Computed values

Task: estimate the r2SCAN meta-GGA result for the Mn_Al-H_i pair in Al (space group Fm-3m, cubic) (108-site supercell, pair separation 1.70 Å, 4 common host neighbors, H coordinated by 5 Al) (remark: the functionals find different magnetic states).
Answer: local magnetic moment on Mn 3.02 Bohr magnetons and local magnetic moment on H 0.02 Bohr magnetons

Task: estimate the r2SCAN meta-GGA result for Mn on Ru's site at the I2 stacking fault on (0001) in Ru (space group P63/mmc).
Answer: local magnetic moment on Mn in the site adjacent to the fault plane 3.37 Bohr magnetons and m_Mn away from the fault (bulk-like site) 3.09 Bohr magnetons